Formula & Symmetry & Case & Functional & Remark & Result \\
\hline
ordered Mg0.75Cd0.25Te & P-4m2 & Sb atom occupying a Te lattice site (next to 2 Cd and 2 Mg), 1 in 16 & PET-OMat-S (machine-learned potential) & - & substitution energy 1.6 eV \\
(110) ordered Mg0.5Zn0.5Sc surface & Fm-3m & 4.8 Å film & BLYP & doubtful: it includes the strain energy of another functional's geometry & surface energy 0.9 J/m² \\
HfZrCSb & P-3m1 & (11-20) surface, 8.5 Å film & DFT (r2SCAN) & - & density of states within about 0.2 eV of the Fermi level 0.380 states/eV per atom \\
MoTa2Zr2C5 & C2/m & neutral C self-interstitial, 30-atom cell, from the pure elements & SevenNet-0 (machine-learned potential) & - & defect formation energy 2.8 eV \\
Co6Ti7 & R-3m & neutral Ti vacancy (6-fold site), 52-atom cell, Co-rich & r2SCAN+rVV10 & - & defect formation energy 2.1 eV \\
Ni2RhTa & Amm2 & neutral C in an interstitial position, 32-atom cell, from the pure elements & DFT (PBEsol) & - & defect formation energy 1.6 eV \\
PtCoW & Imm2 & - & PET-OMat-S (machine-learned potential) & - & volume 14 Å³ per atom \\
Be6SeS5 & P31m & - & r2SCAN+D3(BJ) & - & bulk modulus 42 GPa \\
TaLi3SSe3 & R3m & neutral F in an interstitial position, 32-atom cell & DFT (PBEsol) & doubtful: the moment doesn't fit the electron count, so bands are partly filled on this k-mesh & net spin moment of the cell 0.750 μB; largest spin moment on one atom 0.153 μB \\
MgCu2 & P63/mmc & (10-10) surface, 8.5 Å film & DFT (r2SCAN) & - & work function 3.7 eV \\
ordered Sn0.1875Ge0.6875Si0.125 & P3m1 & - & revPBE0 & doubtful & calculated widest gap near the Fermi level 0.546 eV; calculated gap between filled and empty levels 0.546 eV \\
Zn2C2P3N & Cc & - & BLYP & doubtful: it includes the strain energy of another functional's geometry & energy of mixing from ZnCN2 and ZnCP2 in the I-42d structure 19.54 meV/atom \\
(11-20) InAg2Au3 surface & P-6m2 & 8.9 Å film & hybrid DFT (HSE06) & - & calculated band gap 0.0 eV \\
ZrAg4 & - & (001) film, about 14 Å thick ({110} on the underlying cubic axes), with Cd for the outermost Ag & DFT (r2SCAN) & - & work function 4.0 eV \\
Hf8B3C5 & I4/mmm & - & MACE-MPA-0 (machine-learned potential) & - & transverse speed of sound in a polycrystal 3.477 km/s; elastic Debye temperature 485.0 K \\
Cu2Pt9W & P4/mmm & Ni atom occupying a Cu lattice site, 1 in 8 & r2SCAN+rVV10 & - & density of states within about 0.4 eV of the Fermi level 0.867 states/eV per atom; spin polarisation near the Fermi level -2.88 %; largest spin moment on one atom 1.202 μB \\
Ta2TiGe3Si3 & C2 & - & DFT (PBEsol) & - & density of states within about 0.4 eV of the Fermi level 0.285 states/eV per atom \\
Ca2Sc2AlSe6 & C2/m & - & DFT (PBEsol) & - & density of states within about 0.4 eV of the Fermi level 0.344 states/eV per atom; shear modulus (Hill average) 34.00 GPa; Young's modulus (Hill average) 83.42 GPa; highest zone-centre vibration of the computed cell 294.8 cm⁻¹; energy of mixing from Ca2Sc3Se6 and Ca2Al3Se6 in the C2/m structure 7.518 meV/atom; Poisson's ratio (Hill average) 0.227 \\
(010) SnZn5Sc6 surface & Cmmm & 7.1 Å film & r2SCAN+rVV10 & - & surface energy 1.6 J/m² \\
SiSSe & P-1 & O atom occupying a S lattice site, 1 in 12 & HSE06+D3(BJ) & - & calculated widest gap near the Fermi level 3.687 eV; calculated gap between filled and empty levels 3.687 eV \\
Bi4Au2Rh & C2/m & neutral Bi-on-Rh antisite defect, 28-atom cell & DFT (r2SCAN) & - & mean outward shift of the defect site's first shell of neighbours 0.281 Å; largest shift of a host atom 1.105 Å \\
gadolinium diboride & - & (11-20)-cut slab, about 8 Å thick, with Y for the outermost Gd & hybrid DFT (HSE06) & - & density of states within about 0.2 eV of the Fermi level 0.250 states/eV per atom; spin polarisation near the Fermi level -25.42 %; largest spin moment on one atom 7.115 μB \\
(001) InRh2Ta2 surface & I4/mmm & 8.4 Å film & DFT (r2SCAN) & - & work function 4.6 eV \\
(110) AuPdZr4 surface & P4/mmm & 7.0 Å film & PET-MAD-S 1.6 (machine-learned potential) & - & surface energy 1.8 J/m² \\